Simulation summary

r2SCAN+U gives Li₄Co₃O₁₀P₂ [#5] (element: Li) a mean binding energy of the Li of 4.01 eV per atom, a mean voltage for removing all the Li of 4.01 V, a swelling with the Li, against the emptied crystal of -7.6 %, an energy above rivals with all the Li removed of 151 meV per atom and a specific energy as a cathode for Li of 1008 Wh/kg.